With r2SCAN, we obtain for dissolved Re in W (Pm-3n) (remark: this method missed its lab check on differences between solutes) an activation energy for vacancy-mediated diffusion at equilibrium, referenced to the most stable site of 6.91 eV.